Computed values

* fluorite-type germanium dioxide: PBE electronic density of states at the Fermi level N(E<sub>F</sub>) 0.079 states/eV per atom, ΔE (vs. P3221 phase) 516.0 meV atom⁻¹
* fcc iridium (Fm-3m, no. 225): PBEsol electronic density of states at the Fermi level N(E<sub>F</sub>) 0.920 states/eV per atom, average Fermi velocity 7.998 10⁵ m/s, polycrystalline shear modulus in the Voigt-Reuss-Hill approximation 242.5 GPa, VRH Young's modulus 603.0 GPa, elastic tensor component C<sub>11</sub> 648.7 GPa, elastic tensor component C<sub>12</sub> 262.4 GPa [measured: shear modulus 210 GPa (fcc, 293 K), Young's modulus 517 GPa, C11 600 GPa (single crystal, 294 K), C12 242 GPa (fcc, 298 K)]
* CaF2-type nickel disilicide: optB88-vdW electronic density of states at the Fermi level N(E<sub>F</sub>) 0.287 states/eV per atom, average Fermi velocity 7.005 10⁵ m/s
* Ag<sub>2</sub>Cl (P-3m1, no. 164): revPBE+D3(BJ) electronic density of states at the Fermi level N(E<sub>F</sub>) 0.159 states/eV per atom, average Fermi velocity 9.246 10⁵ m/s, polycrystalline shear modulus in the Voigt-Reuss-Hill approximation 19.51 GPa, VRH Young's modulus 53.47 GPa, elastic tensor component C<sub>11</sub> 85.00 GPa, elastic tensor component C<sub>12</sub> 42.64 GPa
* Pd<sub>3</sub>Zn<sub>3</sub>Al<sub>2</sub> (Pmm2, no. 25), at 6 GPa: PBE electronic density of states at the Fermi level N(E<sub>F</sub>) 0.285 states/eV per atom
* Al<sub>4</sub>C<sub>2</sub>Ge (R3m, no. 160), at 9 GPa: LDA (remark: doubtful: the k-mesh, or the interpolation on it, may be too coarse) electronic density of states at the Fermi level N(E<sub>F</sub>) 0.365 states/eV per atom
* LiAuSe<sub>2</sub> (C2/c, no. 15): r2SCAN electronic density of states at the Fermi level N(E<sub>F</sub>) 0.058 states/eV per atom
* Pb<sub>2</sub>NbSnO<sub>6</sub> (P4/mmm, no. 123), at 12 GPa: r2SCAN+rVV10 electronic density of states at the Fermi level N(E<sub>F</sub>) 0.606 states/eV per atom
* NaAu<sub>2</sub> (Fd-3m, no. 227): r2SCAN electronic density of states at the Fermi level N(E<sub>F</sub>) 0.224 states/eV per atom
* B11 TiCu, (100)-plane biaxial strain: -1%: PBE electronic density of states at the Fermi level N(E<sub>F</sub>) 0.611 states/eV per atom, average Fermi velocity 3.876 10⁵ m/s
* Mo<sub>2</sub>IrCu (Pmm2, no. 25), at 8 GPa: PBE electronic density of states at the Fermi level N(E<sub>F</sub>) 0.658 states/eV per atom, average Fermi velocity 4.170 10⁵ m/s
* MgCrO<sub>2</sub> (R-3m, no. 166): PBE (remark: not the ground state) electronic density of states at the Fermi level N(E<sub>F</sub>) 0.647 states/eV per atom, average Fermi velocity 2.616 10⁵ m/s, DOS spin polarization near E<sub>F</sub> 23.18 %, highest spin moment of any atom 2.447 μB